First-principles data

According to optB88-vdW//r2SCAN+rVV10, the reaction Si-H* + Ru(tmm)(CO)3 → Si-Ru(CO)3(tmm·H)* (Ru(tmm)(CO)3 = tricarbonyl(trimethylenemethane)ruthenium) on hydrogen-passivated Si₀.₅Ge₀.₅(100)-(2×1) surface with a single H on every dimer atom (1.22 nm² cell) (remark: not checked against measurements; one random arrangement of the alloy) has a reaction energy (from the separated reactants to the adsorbed products) of -0.92 eV.
At the optB88-vdW//r2SCAN+rVV10 level, the reaction RuO4 → RuO3* + O* at a full inhibitor layer of acetic acid (bound by AcOH → C2H3O2* + ½ H2; 7.6 per nm²), less one molecule per cell, on clean Ru(0001) (1.57 nm² cell) (remark: not checked against measurements) shows a transition-state energy (relative to the separated reactants) of -2.86 eV, a shift of the transition-state energy by the inhibitor (inhibited less uninhibited surface, each at its best site) of 1.70 eV and a reaction energy (from the separated reactants to the adsorbed products) of -3.17 eV.
At the r2SCAN-D4//ωB97X-D3(BJ) level, the gas-phase dissociative ionization e⁻ + BHMeCl → BMeCl + H⁺ + 2 e⁻ (remark: not checked against measurements) shows a thermochemical threshold energy at 0 K of 17.81 eV.
At the optB88-vdW//rev-vdW-DF2 level, Ru(tmm)(CO)3 adsorbed on Al-terminated RuAl(100) (tmm: trimethylenemethane) (remark: the same calculation in rev-vdW-DF2 missed its lab check) shows an adsorption energy (negative if bound) of -1.71 eV and a formation energy (against Ru(s), CH4(g), H2O(g) and H2(g)) of 8.23 eV.
According to scalar-relativistic PBE0, an isolated pair of neutral Co and Mo atoms (lowest electronic state found, classical scattering by the repulsive part of the potential, by centre-of-mass energy) (remark: not checked against measurements) has a momentum-transfer cross section (at 100 eV) of 3.58 Å², a momentum-transfer cross section (at 300 eV) of 2.34 Å², a momentum-transfer cross section (at 1000 eV) of 1.36 Å² and a momentum-transfer cross section (at 3000 eV) of 0.725 Å².
At the r2SCAN+rVV10 level, a C atom (in C5H16NSi, which has no bond to the surface; bonded to 3 H and N; one of 2 alike) of reacted SiMe3(NMe2) (turned into C5H16NSi (with H from the slab, with no bond to the surface)) on hydroxylated anatase TiO₂(001) at a terminal OH coverage of 4.7 nm⁻² (coverage 0.78 per nm²) (remark: the real surface's full reconstruction is left out; other products may be lower) shows a bond length C-H of 1.09 Å, a bond length C-N of 1.49 Å and a height above the adsorbate-free surface's top heavy atom of 2.1 Å.
At the rev-vdW-DF2 level, the band of the Si-O stretch of OH bonded to Si (mixed with the motion of the slab's own bonds; the lower in wavenumber of 2 such; one mode per cell) at the reacting site before the step O-H* + O-SiH3* → (O)2SiH2* + H2 (earlier: SiH3(NiPr2) binds at O-H and loses NiPr2 as HNiPr2) on amorphous SiO₂ surface model (OH coverage = 4.1 nm⁻²) (1.5 nm² cell) (remark: such values missed their lab check in r2SCAN+rVV10; one small patch, and a learned potential made the glass) shows a harmonic wavenumber of 904 cm-1.
According to transition-state theory on r2SCAN+rVV10, the reaction O-H* + HfCp2Cl2 → O-Hf(C5H5)Cl2* + CpH (HfCp2Cl2 = dichlorobis(cyclopentadienyl)hafnium) at a full inhibitor layer of acetylacetone (enol) (bound by Hacac + OH* → C5H7O2* + H2O; 3.3 per nm²) on amorphous HfO2 with 6.7 OH per nm² (1.19 nm² cell, gas at 10 Pa) (remark: not checked against measurements; from a constrained structure, not a true saddle; one patch of a glass that a learned potential made; with estimated vibrations) has a log10 of the prefactor of the reaction from the adsorbed state in s⁻¹ (250 °C) of 11.6 and a log10 of the rate constant of the reaction from the adsorbed state in s⁻¹ (250 °C) of -26.3.
According to r2SCAN+rVV10, the reaction O-H* + Hf(NMe2)4 → O-Hf(NMe2)3* + HNMe2 (Hf(NMe2)4 = tetrakis(dimethylamido)hafnium) on monoclinic ZrO₂(1̄11), hydroxylated (4.5 bridging OH per nm²) (1.33 nm² cell) (remark: not checked against measurements) has a reaction energy (from the separated reactants to the separated products) of -3.22 eV.
According to harmonic transition-state theory on rev-vdW-DF2, the dissociation of adsorbed CH₃CCH₂ into adsorbed CH₂CCH₂ and H on the Al/Rh-terminated RhAl(110) surface (remark: this method missed its lab check on barriers) has a log10 of the forward rate constant in s⁻¹ (200 °C) of 9.1, a log10 of the forward rate constant in s⁻¹ (300 °C) of 9.8, a log10 of the forward rate constant in s⁻¹ (400 °C) of 10.2 and a log10 of the backward rate constant in s⁻¹ (300 °C, per site at unit coverages) of 8.0.
According to r2SCAN meta-GGA, the N-for-O substitution in amorphous In-Ga oxide with 2 In to every 1 Ga (charge +1, as N bonded to an O, with O bonded to Ga at 1.81 Å, and N bonded to Ga at 1.95 Å, In at 2.20 Å, In at 2.22 Å) (remark: a learned potential made the glass) has a O-N bond length of 1.484 Å, a highest harmonic wavenumber of the defect's atoms, with the host held of 877 cm-1, a Bader charge of that O of -0.86 e and a Bader charge of that N of -0.90 e.
At the r2SCAN+rVV10//rev-vdW-DF2 level, COH* on Pt(111) (remark: the same calculation in rev-vdW-DF2 missed its lab check) shows a formation energy (against CH4(g), H2O(g) and H2(g)) of 0.83 eV.